compound; space group; case; theory; remark; result; measured
In2GaNSb2; P3m1; -; r2SCAN+D3(BJ)+SOC; -; calculated E_gap 0.00 eV; -
ZrFe2Si; Fm-3m; neutral V_Zr center, 32-atom cell, from the pure elements; DFT-PBEsol; doubtful; formation energy 3.90 eV; -
Ta5Mo4(101) surface; I4/mmm; 12.1 Å film; DFT-r2SCAN; -; specific surface energy 3.22 J m⁻²; -
Bi4Se4I3Cl; Pm; -; r2SCAN+SOC; doubtful: it includes the strain energy of another functional's geometry; ΔH_mix relative to BiSeI (Pnma) and BiSeCl (Pnma) 8.222 meV per atom; -
Tl3In3Ga2C6; Pm; -; PET-MAD-S 1.6 (machine-learned potential); -; highest zone-center phonon frequency of the computed cell 630.0 cm-1; -
MgZnSi2P4; I-4; Au_Mg center, 1 in 5; PET-OMat-S+D3(BJ) (machine-learned potential); -; substitution energy 1.45 eV; -
Ba2Ag3In4Ga; C222; Pb_In center (site 3 of 3), 1 in 12; PET-OMAD-S (machine-learned potential); -; substitution energy 0.11 eV; -
beta-Si3N4; -; Al_Si center, 1 in 12; HSE03; -; "calculated max. energy gap near E_F 5.054 eV; calculated E_gap (HOMO-LUMO) 0.000 eV"; undoped Si3N4 (amorphous): band gap = 5.0 eV (approximate value)